Computed values

rev-vdW-DF2 run on β-Si3N4(0001) substrate with 6.0 OH sites/nm² and 6.0 NH sites/nm², ordered monolayer of the aminosilane C16H21NSi (O-H* + R-SiMe2(NMe2) → O-SiMe2R* + HNMe2, R = biphenyl-4-yl), 2 molecules/nm², 1 per cell (remark: not checked against measurements) finished: energy change per molecule on reaction of the gas with the uncoated surface (negative if energy is released) = -1.34 eV, grafting energy per unit area from the vapour onto the ungrafted surface (negative = favourable) = -2.7 eV/nm²